DFT results

YSc2F9 [P-3m1] by LDA (VWN) => theoretical electronic band gap 6.32 eV
AlCuNi2 [Pmm2], (110) surface, d_slab = 4.2 Å by DFT (PBEsol) => theoretical electronic band gap 0.00 eV
Cd2S3Zn [C2], (100) surface, d_slab = 18.0 Å by DFT (PBEsol) => theoretical electronic band gap 1.54 eV
In, (111) thin film, thickness of about 9 Å, with substitution of the outermost In by Ag by revPBE => theoretical electronic band gap 0.00 eV
Rb2SnBr3I3 [Fmm2] by PBE0 => theoretical electronic band gap 1.88 eV
MgO6Sn5 [Pmm2] by HSE06@PBE => theoretical electronic band gap 0.64 eV
BP, (110) thin film, thickness of about 11 Å, with substitution of the outermost P by Sb by DFT (PBE) => theoretical electronic band gap 0.00 eV
B6N3AsP2 [P31m] by rev-vdW-DF2 => theoretical electronic band gap 0.63 eV